Computed values

rev-vdW-DF2 run on atomic N adsorbed on Rh(111) precovered with 2.5 Me-amd per nm², 1.57 nm² cell, Me-amd: N,N'-dimethylacetamidinate finished: shortest bond from adsorbate N to surface Rh = 1.91 Å